[HSE06 + transition-state theory with r²SCAN prefactors] an O vacancy in amorphous InGaZnO4 (cooled at 270 K/ps), 168-atom sample no. 6 (remark: a learned potential made the glass; not checked against measurements): log10 of the diffusivity's Arrhenius prefactor in cm²/s (charge +2, 100 to 400 °C) = -1.2